First-principles data

Within r²SCAN+rVV10, a neutral interstitial hydrogen atom in alumotantite (aluminum tantalate) (48-atom cell, from the pure elements) (remark: doubtful: it includes the strain energy of another functional's geometry) is found to have a formation energy of 1.55 eV. the potassium magnesium chloride K₂MgCl₄ (I4/mmm) was studied in PBEsol, where its formation energy equals -1.97 eV/atom. Within revPBE, a neutral gallium monovacancy in scandium gallium aluminum nitride ScGaAlN₃ (Imm2) (30-atom cell) (remark: doubtful: the moment doesn't fit the electron count, so bands are partly filled on this k-mesh) is found to have a net spin moment of the cell of 1.543 μB and a largest spin moment on one atom of 0.253 μB. The (11-20) surface of ZnSnN2 (P3m1) (6.8 Å film) was studied in RPBE, where its electron affinity equals 4.64 eV. Within PBE, a carbon substitutional on nitrogen (next to 4 Nb and 2 Ta) in tantalum niobium nitride TaNbN₂ (Pmm2) (12.5% C) (remark: doubtful) is found to have a density of states within about 0.4 eV of the Fermi level of 0.237 states/eV per atom. The (11-20) surface of WSiC2 (P63mc) (4.7 Å film) was studied in PBE, where its work function equals 4.65 eV. A sheet of BiSbS3 (Cm) (2 layers) was studied in LDA, where its electron affinity equals 5.36 eV. Within PBE, the barium lead titanium oxide BaPbTi₂O₆ (Imm2) is found to have a lattice constant a of 5.752 Å, a lattice constant b of 7.868 Å and a lattice constant c of 5.866 Å.